## Mg7HgZn56O64 [Cm, No. 8]
r2SCAN results
density: 5.52 g/cm³
energy above competing phases: 16 meV/atom
cohesive energy: 3.91 eV/atom

## α-GeTe
a search for surface states (r2SCAN+rVV10) results
remark: a learned potential puts a cut that couldn't be used 0.07 J/m² lower; a narrow gap among heavy atoms, without spin-orbit coupling
calculated reach of empty surface states into the gap: 0.09 eV
calculated reach of filled surface states into the gap: 0.00 eV
calculated part of the gap that surface states fill: 0.09 eV

## Li3NdSe3 [R-3, No. 148]
r2SCAN results
volume: 23.4 Å³/atom

## MgBr2 [P-3m1, No. 164]
r2SCAN+rVV10 results
net magnetic moment: 0.00 μB/atom

## Be2GeSiAs4 [I-4, No. 82]
r2SCAN+rVV10 results
volume: 19.2 Å³/atom

## Ir3Si5 [P21/c], (10-1) surface
r2SCAN results
surface energy: 1.63 J/m2

## Ni5Ir [C2/m]
r2SCAN+rVV10 results
shear modulus: 110 GPa
Young's modulus: 288 GPa

## Sn3GeO5 [P21], Bi on Ge's site
r2SCAN, against HSE06's band edges results
defect's acceptor level, above the valence-band top: 0.23 eV
defect's deepest level, from the nearer band edge: 0.23 eV

## La4Al2O [I4/mmm, No. 139]
r2SCAN results
net magnetic moment: 0.00 μB/atom

## Mg7SiN6 [Ibam]
r2SCAN results
volume: 11.3 Å³/atom

## RbBa7Ru16O48 [P-31m, No. 162]
HSE06 results
calculated band gap: 0.00 eV

## GdNi2Cd [Pmma]
r2SCAN results
remark: the magnetic order is undecided
largest atomic moment: 7.04 μB
magnetisation: 1.18 T
size of the spin polarisation at Fermi level: 18 %
lead of parallel spins over the best other order: 1 meV per magnetic atom

## ZrTi6Sn4 [P63/mmc, No. 194]
r2SCAN+rVV10 results
volume: 19.4 Å³/atom

## Sr2ThO4 [Pbam, No. 55], no spin
r2SCAN+rVV10 results
formation energy: -3.52 eV/atom

## Ti3SnO8 [Immm, No. 71]
HSE06 results
calculated band gap: 3.44 eV

## ZnSn(BO3)2 [R-3]
HSE06 results
calculated band gap: 5.22 eV